PBEsol gives a neutral Hᵢ center in CsHSe (P1̄, #2) (36-atom supercell, referenced to the pure elements) an energy of formation of 1.30 eV.